DFT results

Crystal, Theory, Remark, Result
bond-breaking step that turns adsorbed CH3C(O)CHCCH into adsorbed CH3CCHCCH plus oxygen adatom on Al/Ir-terminated IrAl(110), harmonic transition-state theory on rev-vdW-DF2, this method missed its lab check on barriers, "base-10 logarithm of the forward reaction rate constant in s⁻¹ at 200 °C 1.9; base-10 logarithm of the forward reaction rate constant in s⁻¹ at 300 °C 3.8; base-10 logarithm of the forward reaction rate constant in s⁻¹ at 400 °C 5.0; lg(k_rev/s⁻¹) at 300 °C, site-normalised, unit coverages 3.8"
reaction Zr(N(CH3)2)4* → Zr(CH3NCH2)(N(CH3)2)3* + H* on Si-terminated ZrSi2(021) (axes c < a < b), harmonic transition-state theory on RPBE//rev-vdW-DF2, "the reactant is unbound in this method, so this means little", base-10 logarithm of the forward reaction rate constant in s⁻¹ at 200 °C -1.0; base-10 logarithm of the forward reaction rate constant in s⁻¹ at 300 °C 1.3; base-10 logarithm of the forward reaction rate constant in s⁻¹ at 400 °C 3.0